Formula & Symmetry & Theory & Result \\
\hline
SnIn4 & I4/m & PBEsol & ΔEf 0.01 eV per atom \\
LiLuCu2P2 & P-3m1 & r2SCAN & density 7.06 g/cc; E_compound − E_competing phases -13 meV per atom; atomisation energy per atom 4.27 eV per atom; density of states at the Fermi level 0.05 per eV per atom \\
AuKS2 & P4/mbm & r²SCAN+rVV10 with independent particles and HSE06's gap, at long wavelengths & long-wavelength birefringence in the independent-particle approximation 0.660; long-wavelength refractive index (IPA) 2.54 \\
Li2(BF4)F & P-1 & r2SCAN & ΔEf -3.12 eV per atom \\